Experimentally, unstrained Co (hcp, P63/mmc) has a saturation moment per atom of 1.71 μB. Within DFT-HSE06, epsilon-Co (space group P4₁32, cubic) ((110) plane strained biaxially by -3%) is found to have a magnetic moment of 1.89 Bohr magnetons per atom.
CoGa₂S₄ (space group P-3m1, trigonal) was studied in DFT-HSE06, where its magnetic moment equals 0.14 Bohr magnetons per atom.
NiO (space group I4/mmm, tetragonal) (FM configuration) was studied in MS-PBEl, where its magnetic moment equals 1.00 Bohr magnetons per atom.
FeNiAs (space group P-62m, hexagonal) (FM configuration) was studied in optB86b-vdW, where its magnetic moment equals 0.46 Bohr magnetons per atom.
Within DFT-r2SCAN, VMnCoPd (space group Pmmm, orthorhombic) (constrained to the VMnCoNi lattice) (remark: doubtful: it relaxed to a cell whose proportions differ from the given one's by over 8%) is found to have a magnetic moment of 0.69 Bohr magnetons per atom.
Within PBEsol+SOC, CsKMoBr₆ (space group F-43m, cubic) is found to have a magnetic moment of 0.22 Bohr magnetons per atom.
Within r2SCAN+rVV10, Pd₃Ni₃Cd₂ (space group Pmmm, orthorhombic) is found to have a magnetic moment of 0.31 Bohr magnetons per atom.
Within DFT-HSE06, Hf₄FeZn₃ (space group P4/mmm, tetragonal) (FM spin arrangement) is found to have a magnetic moment of 0.05 Bohr magnetons per atom.
Ce₂PdIn₈ (space group P4/mmm, tetragonal) (under 2 GPa pressure) was studied in DFT-PBEsol, where its magnetic moment equals 0.10 Bohr magnetons per atom.
Within DFT-PBEsol, Fe₅CoNi (space group R3m, rhombohedral) (remark: doubtful: the cells may be in different spin or electronic states, so their differences needn't come from the stated change) is found to have a magnetic moment of 0.33 Bohr magnetons per atom.
Co₂Pt₂PdMn₂Ni (space group C2/m, monoclinic) was studied in DFT-PBEsol, where its magnetic moment equals 1.39 Bohr magnetons per atom.
When CrBiO3 (C2/c) is measured, the saturation moment per atom is 0.01 μB (in a saturating field, approximate weak net moment of antiferromagnet, below 120 K). Within r2SCAN+rVV10, CrBiO3 (space group Pm-3m) (remark: not the ground state) is found to have a magnetic moment of 0.60 Bohr magnetons per atom.